Calculated properties

Ag2PbSnCl6 (R3, No. 146) by r2SCAN shifted to the HSE06 gap + spin-orbit coupling => refractive index n (λ → ∞) 2.05, optical permittivity ε_opt 4.22, index of refraction at 589 nm 2.13, static electronic birefringence 0.067, birefringence at a wavelength of 589 nm 0.081, Abbe number V_d 18
BaBeNpN3 (P-1, No. 2) by r2SCAN shifted to the HSE06 gap => refractive index n (λ → ∞) 2.47, optical permittivity ε_opt 6.10, index of refraction at 589 nm 2.71, static electronic birefringence 0.394, birefringence at a wavelength of 589 nm 0.531, E_onset (direct absorption, α = 1/μm) 2.33 eV
TlHg6Se4Br5 (I4/m, No. 87) by r2SCAN+rVV10 shifted to the HSE06 gap => refractive index n (λ → ∞) 2.46, optical permittivity ε_opt 6.06, index of refraction at 589 nm 2.64, static electronic birefringence 0.019, birefringence at a wavelength of 589 nm 0.027, Abbe number V_d 10
K2NbI4Br2 (C2/m, No. 12) by r2SCAN+rVV10 shifted to the HSE06 gap => refractive index n (λ → ∞) 2.17, optical permittivity ε_opt 4.69, index of refraction at 589 nm 2.41, static electronic birefringence 0.082, birefringence at a wavelength of 589 nm 0.266, E_onset (direct absorption, α = 1/μm) 1.54 eV
Cs5RbCl6 (C2/m) by r2SCAN+rVV10 shifted to the HSE06 gap => refractive index n (λ → ∞) 1.57, optical permittivity ε_opt 2.47, index of refraction at 589 nm 1.59, static electronic birefringence 0.000, birefringence at a wavelength of 589 nm 0.000, Abbe number V_d 49
ZnPtTeO6 (P-31c, No. 163) by r2SCAN shifted to the HSE06 gap => refractive index n (λ → ∞) 2.21, optical permittivity ε_opt 4.89, index of refraction at 589 nm 2.28, static electronic birefringence 0.212, birefringence at a wavelength of 589 nm 0.236, Abbe number V_d 24
Tl3AgMg2F9 (C2/m, No. 12) by r2SCAN shifted to the HSE06 gap => refractive index n (λ → ∞) 1.84, optical permittivity ε_opt 3.40, index of refraction at 589 nm 1.83, static electronic birefringence 0.126, birefringence at a wavelength of 589 nm 0.023, E_onset (direct absorption, α = 1/μm) 1.49 eV
GaAl2Te3 (C2/m, No. 12) by r2SCAN+rVV10 shifted to the HSE06 gap => refractive index n (λ → ∞) 2.80, optical permittivity ε_opt 7.83, index of refraction at 589 nm 3.15, static electronic birefringence 0.107, birefringence at a wavelength of 589 nm 0.098, E_onset (direct absorption, α = 1/μm) 2.36 eV
SrPbHf2O6 (Imm2, No. 44) by r2SCAN shifted to the HSE06 gap + spin-orbit coupling => refractive index n (λ → ∞) 2.19, optical permittivity ε_opt 4.79, index of refraction at 589 nm 2.26, static electronic birefringence 0.013, birefringence at a wavelength of 589 nm 0.013, Abbe number V_d 24
Fe3Br8 (C2/m, No. 12) by r2SCAN+U+rVV10 shifted to the HSE06 gap => refractive index n (λ → ∞) 2.05, optical permittivity ε_opt 4.19, index of refraction at 589 nm 2.21, static electronic birefringence 0.179, birefringence at a wavelength of 589 nm 0.276, E_onset (direct absorption, α = 1/μm) 2.83 eV
YAgSn2S4 (P2/m, No. 10) by r2SCAN shifted to the HSE06 gap => refractive index n (λ → ∞) 3.26, optical permittivity ε_opt 10.6, index of refraction at 589 nm 4.00, static electronic birefringence 0.194, birefringence at a wavelength of 589 nm 0.336, E_onset (direct absorption, α = 1/μm) 1.85 eV
Bi2MgTiO6 (R3, No. 146) by r2SCAN shifted to the HSE06 gap => refractive index n (λ → ∞) 2.35, optical permittivity ε_opt 5.51, index of refraction at 589 nm 2.44, static electronic birefringence 0.088, birefringence at a wavelength of 589 nm 0.109, Abbe number V_d 20
InGaSeS (P-3m1) by r2SCAN+rVV10 shifted to the HSE06 gap => refractive index n (λ → ∞) 2.62, optical permittivity ε_opt 6.88, index of refraction at 589 nm 2.85, static electronic birefringence 0.044, birefringence at a wavelength of 589 nm 0.128, E_onset (direct absorption, α = 1/μm) 1.85 eV
C14H9ClN2 (P2_1, No. 4) by r2SCAN+rVV10 shifted to the HSE06 gap => refractive index n (λ → ∞) 1.97, optical permittivity ε_opt 3.89, index of refraction at 589 nm 2.11, static electronic birefringence 0.077, birefringence at a wavelength of 589 nm 0.155, Abbe number V_d 8.1
CsLaTiS4 (P2_1/m, No. 11) by r2SCAN+rVV10 shifted to the HSE06 gap => refractive index n (λ → ∞) 2.24, optical permittivity ε_opt 5.02, index of refraction at 589 nm 2.38, static electronic birefringence 0.110, birefringence at a wavelength of 589 nm 0.144, Abbe number V_d 12
LiAgPd2F8 (Cmmm, No. 65) by r2SCAN shifted to the HSE06 gap => refractive index n (λ → ∞) 2.39, optical permittivity ε_opt 5.71, index of refraction at 589 nm 2.41, static electronic birefringence 0.510, birefringence at a wavelength of 589 nm 0.769, E_onset (direct absorption, α = 1/μm) 1.27 eV